Calculated properties

W2S3Se (space group P2/m) was studied in BEEF-vdW, where its calculated band gap equals 1.27 eV.